DFT results

With DFT-HSE06, we obtain for a CuCoS<sub>2</sub>(11-20) slab (No. 166) (slab thickness = 5.0 Å) (remark: doubtful: it includes the strain energy of another functional's geometry) a surface energy γ of 0.95 J/m2.
With DFT-HSE06, we obtain for the (010) surface of IrIn3 (Pnma) (12.5 Å film) (remark: doubtful: it includes the strain energy of another functional's geometry) a surface energy γ of 1.00 J/m2.
With DFT-PBEsol, we obtain for a RuPtP(110) slab (No. 216) (slab thickness = 3.9 Å) a surface energy γ of 2.06 J/m2.
With DFT-PBEsol, we obtain for a BaAuGe<sub>2</sub>(001) slab (No. 63) (slab thickness = 4.5 Å) a surface energy γ of 0.78 J/m2.
Calculations on a NbCoGe(001) slab (No. 62) (slab thickness = 10.6 Å) with vdW-DF3-opt2 (remark: doubtful: it includes the strain energy of another functional's geometry) yield a surface energy γ of 2.99 J/m2.
With DFT-PBEsol, we obtain for a Co<sub>3</sub>PdNi<sub>2</sub>(101) slab (No. 123) (slab thickness = 9.8 Å) a surface energy γ of 2.48 J/m2.
Experiment gives Au (Fm-3m) a mean surface energy of 1.39 J/m² (polycrystal). With rev-vdW-DF2, we obtain for the (10-11) surface plane of gold (Au) (No. 225) (slab thickness = 12.1 Å) (remark: doubtful: it includes the strain energy of another functional's geometry) a surface energy γ of 1.05 J/m2.
Calculations on the (110) surface of La5YAg4 (P4/mmm) (7.9 Å film) with DFT-PBEsol yield a surface energy γ of 0.89 J/m2.